* MgBeZn₄S₆ (space group P3m1, #156): LAK electron effective mass 0.26 m_e
* RbClF (space group I4/mmm, #139): GGA-PBEsol electron effective mass 1.46 m_e